aqueous [Zr(C2H3O2)(OH)(H2O)6]²⁺, dodecahedral, singlet, ligand bound by 1 carboxyl O; ligand, in any protonation state: acetate / ωB97M-V/SMD//B3LYP-D4 with no outer waters / Wiberg bond index between Zr and the carboxyl O of the ligand 0.58 / WBI of the Zr–O(hydroxide) bond 0.93 / minimum zirconium–water Wiberg bond index 0.31 / highest WBI among the Zr–H2O bonds 0.36